Computed values

1. tetragonal NbTa2O6 [P42/mnm], neutral Nb monovacancy, 36-atom supercell, elemental reference states: DFT-PBEsol E_form 0.96 eV
2. monoclinic PtRhSr4 [C2/c]: DFT-PBEsol ΔH_f -0.39 eV per atom
3. hexagonal InAuSc [P-62m], neutral Au monovacancy (next to 6 In and 3 Sc), supercell size: 27 atoms: DFT-PBEsol DOS near E_F (about ±0.4 eV) 0.459 states/eV per atom
4. monoclinic P2Te3 [C2/m]: rVV10 lattice constant a 6.955 Å, length of lattice vector b 4.017 Å, unit-cell edge length c 9.993 Å, density ρ 5.437 g cm⁻³, mean nearest-neighbour distance 2.823 Å, mean interatomic distance between phosphorus and its 6 nearest neighbouring atoms 2.867 Å
5. monoclinic ordered MoS1.5Te0.5 [C2/m], atomically thin sheet, 1-layer-thick film: DFT (LDA) (remark: doubtful) valence band maximum below the vacuum level 5.18 eV
6. NbVAu [Cmmm]: PET-OMat-S (machine-learned potential) ΔH_f -0.05 eV per atom
7. tetragonal NbTi2HfN4 [P4mm], Cr incorporated on the Ti sublattice (site 1 of 2), 1 of 8 replaced: hybrid DFT (HSE06) (remark: doubtful) net magnetic moment of the simulation cell (spin only) 1.33 μ_B
8. tetragonal Co3Ti (100) [I4/mmm], film 7.1 angstroms in thickness: DFT-PBEsol DOS near E_F (about ±0.2 eV) 1.364 states/eV per atom, spin polarization near E_F -56.95 %, maximum local spin moment 1.649 μ_B
9. BeCd2SeTe2 [Imm2], (010) surface, 8.5 Å film: hybrid DFT (HSE06) electron affinity χ 3.49 eV
10. monoclinic BiS2 [C2/m]: r2SCAN+D3(BJ) lattice constant a 15.79 Å, length of lattice vector b 4.021 Å, unit-cell edge length c 11.41 Å
11. RhAs, (100) film, about 11 Å thick: DFT (r2SCAN) DOS near E_F (about ±0.2 eV) 0.618 states/eV per atom
12. orthorhombic CsPS3 [Immm]: hybrid DFT (HSE06) bulk modulus B 7 GPa
13. tetragonal AlFeMnMo [P4mm], vanadium incorporated on the Mn sublattice, 1 of 8 replaced: r2SCAN+rVV10 DOS near E_F (about ±0.4 eV) 0.529 states/eV per atom
14. rhombohedral Ir4Zr3 [R-3], Pt incorporated on the Ir sublattice (14-fold site), 1 of 16 replaced: DFT (r2SCAN) ΔE_sub -0.63 eV
15. triclinic TiZrHf4N6 [P-1], C incorporated on the N sublattice (next to 6 Hf), 1 of 12 replaced: DFT (r2SCAN) lattice constant a 3.193 Å, length of lattice vector b 5.527 Å, unit-cell edge length c 8.412 Å, mean distance between the dopant and its 6 nearest neighbours 2.255 Å, volumetric strain based on volume per atom 0.641 %
16. monoclinic TaHfSe2Te2 [Cm], atomically thin sheet, layer count 3: r2SCAN+D3(BJ) cleaving energy 0.44 J/m2
17. LaPdMnGe2 [I-4m2], neutral Pd-on-La antisite, 25-atom cell, from the pure elements: PET-OMat-S (machine-learned potential) E_form 3.18 eV
18. B2 FeSi (110), film 5.8 angstroms in thickness: WC calculated bandgap 0.00 eV [lab value: bulk FeSi (phase not stated): band gap 0.05 eV (100 to 170 K, transport gap from intrinsic conductivity, intrinsic conductivity Arrhenius fit)]
19. rhombohedral ordered Sn0.25Ge0.75Se0.75Te0.25 [R3m], Ga incorporated on the Sn sublattice, 1 of 4 replaced: PET-MAD-S 1.6 (machine-learned potential) ΔE_sub 0.04 eV
20. orthorhombic Cu2Fe3Ni3 [Cmmm]: EAM (force field) average volume per atom 11.5 Å3/atom
21. trigonal AgRbSiF6 [P312], neutral native F interstitial, supercell size: 27 atoms: DFT-PBEsol net magnetic moment of the simulation cell (spin only) 1 μ_B, maximum local spin moment 0.281 μ_B
22. MnAg4Au4Cu2 [Cm]: HISS net magnetic moment μ 0.42 μ_B/atom
23. tetragonal SnCs2Cl3Br (100) [I4mm], film 13.7 angstroms in thickness: HISS+SOC valence band maximum below the vacuum level 5.14 eV
24. rhombohedral TaS2 [R-3m]: DFT (LDA) DOS near E_F (about ±0.4 eV) 0.477 states/eV per atom
25. tetragonal Ni2PtFe2 [P4mm]: DFT (LDA) DOS near E_F (about ±0.4 eV) 1.049 states/eV per atom, spin polarization near E_F -35.88 %, maximum local spin moment 2.634 μ_B
26. monoclinic Hf2ZrSe3S3 [Cm]: HSE06+D3(BJ) (remark: doubtful: it includes the strain energy of another functional's geometry) ΔH_f -1.69 eV per atom
27. monoclinic ordered W0.25Mo0.75S0.75Se1.25 [Cm], neutral S-on-Mo antisite (next to 2 S and 4 Se), supercell size: 24 atoms: rVV10 calculated maximum gap around the Fermi energy 0.296 eV, calculated E_LUMO − E_HOMO 0.000 eV
28. orthorhombic Al2Ti (010) [Pmmn], film 9.4 angstroms in thickness: DFT (r2SCAN) mean nearest-neighbour distance 2.760 Å, vertical distance between the film's topmost and bottommost nuclei 7.612 Å, shortest interatomic distance d_min 2.750 Å
29. trigonal NbTiZr4N6 [P3m1], O incorporated on the N sublattice (site 2 of 6), 1 of 24 replaced: HISS (remark: doubtful: the cells may differ in a second way, such as a distortion that only some of them made, so their differences needn't come from the stated change) DOS near E_F (about ±0.4 eV) 0.288 states/eV per atom
30. tetragonal Ir5W4Mg (110) [P4/mmm], film 5.9 angstroms in thickness: r2SCAN+D3(BJ) (remark: doubtful) DOS near E_F (about ±0.2 eV) 0.719 states/eV per atom
31. monoclinic CuPd3Fe [C2/m]: DFT (r2SCAN) DOS near E_F (about ±0.4 eV) 0.640 states/eV per atom, spin polarization near E_F -37.91 %, maximum local spin moment 3.227 μ_B
32. triclinic OsWMoTe4 [P-1]: hybrid DFT (HSE06) directionally averaged hole effective mass (harmonic mean) 0.462 m_0, ΔH_mix relative to Mo2OsTe4 (P-1) and W2OsTe4 (P-1) -3.717 meV per atom